DFT results

r2SCAN+rVV10 run on dried amorphous SiO2, with strained, exposed Si and 1.4 free OH per nm², C atom (in C2H5; bonded to 3 H and C) of reacted AlEt3 (split into C4H10Al (on O) and C2H5 (on Si)), coverage 0.69 per nm² (remark: one small patch, and a learned potential made the glass; the surface is metastable, as it has a lower form; other products may be lower) finished: bond length C-H = 1.09 Å, bond length C-C = 1.53 Å, height above the adsorbate-free surface's top heavy atom = -0.1 Å